Computed values

cubic C [Fd-3m, cubic], interstitial Cl | DD-RSH-CAM | distance between Cl and its nearest neighbor C in the +1 charge state: 1.50 Å | distance between Cl and its nearest neighbor C in the 0 charge state: 1.49 Å | distance between Cl and its nearest neighbor C in the -1 charge state: 1.46 Å
4H-SiC, interstitial Cl | DD-RSH-CAM | distance between Cl and its nearest neighbor C in the +1 charge state: 1.67 Å | distance between Cl and its nearest neighbor C in the 0 charge state: 1.68 Å | distance between Cl and its nearest neighbor C in the -1 charge state: 1.69 Å